## In0.3125Ga0.6875As/In0.875Ga0.125As on In0.375Al0.625As(001)
HSE06 + SOC results
electron barrier from the first layer into the second: -0.215 eV
hole barrier from the first layer into the second: -0.128 eV
calculated first layer's gap: 0.719 eV
calculated second layer's gap: 0.376 eV

## cubic Li<sub>3</sub>Sb(100) on cubic RbI(100)
r2SCAN+rVV10 with HSE06 band edges results
valence offset (film less substrate): 3.71 eV
conduction offset (film less substrate): 0.135 eV

## trigonal PtSe<sub>2</sub>(0001)/trigonal Se(10-10) stack
r2SCAN+rVV10 results
remark: this method failed a lab check: work of separation
work of separation: 0.299 J/m²

## TiO<sub>2</sub>(110) (P4<sub>2</sub>/mnm)/triclinic In<sub>4</sub>Sn<sub>3</sub>O<sub>12</sub>(01-1) stack
r2SCAN+rVV10 results
work of separation: 1.28 J/m²
shortest distance across: 1.88 Å
interface dipole: 0.0685 eV

## hexagonal AlN(0001)A/orthorhombic RuAs<sub>2</sub>(010) stack, fit 2
r2SCAN+rVV10 results
work of separation: 2.05 J/m²
shortest distance across: 2.20 Å
interface dipole: 0.809 eV

## Pm-3m SrTiO3(100) on Pnma Sb2Se3(100)
r2SCAN+rVV10 results
work of separation: 0.394 J/m²
shortest distance across: 2.68 Å
interface dipole: 0.269 eV

## cubic Ar(100)/orthorhombic Bi<sub>2</sub>TeO<sub>6</sub>(010) stack
r2SCAN+rVV10 results
work of separation: 0.136 J/m²
shortest distance across: 3.39 Å
interface dipole: -0.349 eV

## KY<sub>3</sub>ThCoNi<sub>2</sub>C<sub>9</sub> (Pmn2<sub>1</sub>, orthorhombic)
r2SCAN meta-GGA results
remark: the crystal is unstable
energy given off on taking up solid Mg: 0.04 eV per Mg atom

## cubic Al(111)/cubic HoTl(110) stack
r2SCAN+rVV10 results
work of separation: 1.81 J/m²
shortest distance across: 2.82 Å
contact potential: 0.303 eV

## rhombohedral LaAlO<sub>3</sub>(01-12)/orthorhombic Cd<sub>2</sub>GeAs<sub>4</sub>(001) stack
r2SCAN+rVV10 results
shortest distance across: 1.77 Å

## MoTeSe/ZrS<sub>2</sub> bilayer
r2SCAN+rVV10 results
binding energy: 15.8 meV/Å²
spacing: 3.36 Å
interface dipole: -0.113 eV

## cubic HfN(100)/cubic ThN(111) stack, fit 3
r2SCAN+rVV10 results
work of separation: 3.21 J/m²
shortest distance across: 2.05 Å
contact potential: -2.36 eV

## Zr<sub>6</sub>CoGe<sub>2</sub> (P-62m, hexagonal)
r2SCAN meta-GGA results
volume: 19.6 Å³ per atom

## β-(Al<sub>0.125</sub>Ga<sub>0.875</sub>)<sub>2</sub>O<sub>3</sub>–β-(Al<sub>0.75</sub>Ga<sub>0.25</sub>)<sub>2</sub>O<sub>3</sub> heterointerface grown on β-AlGaO<sub>3</sub>(−201)
a dielectric-dependent hybrid + SOC results
electron barrier from the first layer into the second: 1.09 eV
calculated first layer's gap: 5.46 eV
calculated second layer's gap: 6.93 eV

## Mg2HfN2 (P-3m1)
vdW-DF-cx results
density: 6.32 g/cm³
energy above competing phases: 91 meV/atom
states at Fermi level: 0.21 per eV per atom

## cubic LiI(100) on cubic CsF(100), fit 2
r2SCAN+rVV10 with HSE06 band edges results
valence offset (film less substrate): 1.76 eV
conduction offset (film less substrate): -0.618 eV